Calculated properties

| Formula | Case | Method | Remark | Result |
|---|---|---|---|---|
| solid Sn(S2CNEt2)2(Me)2 | molecular crystal, space group C2/c, Z = 6 in the primitive cell | PBE0-D4//rev-vdW-DF2 | the same calculation in rev-vdW-DF2 missed its lab check on differences between like compounds; melting and decomposition are ignored; this method overstates metal-organics' vapor pressures, on average over tenfold | log10(p_vap/Pa) at 25 °C -4.4; log10(p_vap/Pa) at 150 °C 2.2; log10(p_vap/Pa) at 200 °C 3.9; log10(p_vap/Pa) at 250 °C 5.2; sublimation temperature T_sub at a vapour pressure of 1 mmHg 421 K |
| solid Zr2(C6H15NSi)2(NMe2)4 (C6H15NSi has SMILES CC(C)(C)[Si](C)(C)[N-2]) | molecular crystal, space group P21/c, 2 formula units per primitive cell | rev-vdW-DF2 | this method missed its lab check on differences between like compounds; melting and decomposition are ignored; this method overstates metal-organics' vapor pressures, on average over tenfold; a very soft mode may overstate the entropy and pressure; this functional's sublimation energies depend on the pseudopotentials | log10(p_vap/Pa) at 25 °C -6.2; log10(p_vap/Pa) at 100 °C -0.9; log10(p_vap/Pa) at 150 °C 1.6; log10(p_vap/Pa) at 200 °C 3.5; sublimation temperature T_sub at a vapour pressure of 1 mmHg 436 K |